## amorphous SiO2 with an areal fluorine density of 4.1 atoms/nm², etch step (*O)SiF3 + FNO(g) → *ONO + SiF4(g) (FNO breaking the last Si-O back bond; once the site has reacted with 1 HF), at the Si that starts bonded to F at 1.56, F at 1.57, F at 1.57 and O at 1.61 Å, whose 1.61 Å bond breaks, 1.45 nm² cell
HSE06-D3(BJ)//r2SCAN+rVV10 results
remark: not checked against measurements; one patch of a glass that a learned potential made; one site of one small amorphous model; the surface is metastable, as it has a lower form
adsorption energy before reaction (negative if bound): -0.14 eV
reaction energy (from the separated reactants to the separated products): -0.04 eV
reaction energy (from the separated reactants to the separated products, at the best site found): -0.15 eV
reaction energy (from the separated reactants to the adsorbed products, before desorption): -0.24 eV
desorption energy of the gaseous product: 0.20 eV

## Si(100)-(2×1), with one H on each dimer atom, etch step (*Si)2(*SiH)GeH + H2O2(g) → (*Si)(*SiH)GeH(OH) + *Si(OH) (H2O2 breaking the Ge-Si back bond; Ge in place of the reacting Si atom), 1.18 nm² cell
r2SCAN+rVV10 results
remark: not checked against measurements
adsorption energy before reaction (negative if bound): -0.31 eV
reaction energy (from the separated reactants to the product): -3.48 eV